Computed values

At the LAK level, a (100)-oriented surface of tetragonal RbSbSr (space group P4/nmm, No. 129) (14.0 Å thick layer) shows a VBM depth below vacuum of 3.4 eV. At the DFT (LDA) level, Fr-site Ba (Ba_Fr) (next to 3 Cl and 3 H) in trigonal Cl2Fr3H (space group P-3m1, No. 164) (substituted fraction x = 1/12) (remark: doubtful) shows a net magnetic moment of the simulation cell (spin only) of 0.001 μ_B and a largest single-site spin moment (m_max) of 0.000 μ_B. At the r²SCAN+D3(BJ)-ATM level, Sc-site Nb (Nb_Sc) in tetragonal InPt2ScSr (space group I-4m2, No. 119) (substituted fraction x = 1/5) shows a DOS near EF (about ±0.4 eV) of 0.651 states/eV per atom. According to DFT-r2SCAN, a neutral vacant Nb site (Va_Nb) in trigonal HfMo2N4Nb (space group P3m1, No. 156) (32-atom supercell, elemental reference states) has an E_f of 1.6 eV.